[HSE06 ΔSCF on r²SCAN+rVV10 geometries] clean (-111) face of HfO2 in the monoclinic phase, surface Hf atom (bonded to 6 O, and to C of the adsorbate; 1.1 Å below the adsorbate-free surface's top heavy atom) beside intact adsorbed CO, surface concentration Γ = 0.76 nm⁻² (remark: its lab check passed, but had no case like this; its calibration, in a metal, may not carry over; less sure for a transition metal in a compound): BE(Hf 4f7/2) relative to E_vac of the surface prior to adsorption (single-line experimental calibration) = 21.82 eV
[r²SCAN+rVV10] α-quartz SiO2(0001) covered with geminal silanols at a density of 9.7 nm⁻², band of the O-H stretch of weakly hydrogen-bonded OH bonded to Si (one mode per cell) at the reacting site after the step O-H* + HfCl4 → O-HfCl3* + HCl, slab model with a cell area of 1.4 nm² (remark: such values missed their lab check in r2SCAN+rVV10; the product may have lower forms; rough for a hydrogen-bonded group): Morse estimate of the anharmonic vibrational wave number = 3543 cm^-1